Calculated properties

La2NiAu3Sn4 (space group P-4m2)
functional: DFT (r2SCAN)
colour CIELAB (L*): 78
colour CIELAB (a*): 1
colour CIELAB (b*): 4
colour CIELAB (C*): 4

monoclinic Be1 Cs1 Pu1 Se3 (space group P2$_1$/m, no. 11)
functional: r2SCAN+rVV10
calculated band gap: 0.69 eV